rutile tin(IV) oxide in P42/mnm by LDA → relative energy E_rel (reference: P6222 structure) -625.4 meV per atom
rutile GeO2 in P42/mnm by PBE → relative energy E_rel (reference: P6222 structure) -71.05 meV per atom
Mg2Ni in I4/mcm by vdW-DF-C09 (remark: doubtful: it includes the strain energy of another functional's geometry) → relative energy E_rel (reference: P6222 structure) 6.07 meV per atom
carbon dioxide in P3121 by PBEsol → relative energy E_rel (reference: P6222 structure) -156.8 meV per atom
α-cristobalite silicon(IV) oxide by MACE-MPA-0 (machine-learned potential) → relative energy E_rel (reference: P6222 structure) -12.19 meV per atom
rutile TiO2 in P42/mnm by revPBE → relative energy E_rel (reference: P6222 structure) 37.83 meV per atom
tetragonal WSi2 in I4/mmm by MACE-MPA-0 (machine-learned potential) → relative energy E_rel (reference: P6222 structure) -72.01 meV per atom